First-principles data

HSE06+D3 predicts that MnVOF5·4H2O in P1 has a ΔHf of -1.80 eV/atom.
r2SCAN+rVV10 gives AgZn2AlTe4 in I-42m a proportion of the equilibrium crystal habit covered by {001} faces of 5.7 %.
a hydrogen-like model (on r2SCAN+rVV10's band mass) gives a F substitutional on O in ThOTe in P4/nmm (remark: a hydrogen-like estimate) a distance of the deepest charge transition level from the closer band edge of 0.01 eV and a depth of the impurity donor level below the bottom of the conduction band of 0.01 eV.
G₀W₀@r2SCAN, before the exciton predicts that ScY3O6 in Ia-3 has a one-shot GW bandgap before subtracting the exciton binding energy of 5.91 eV.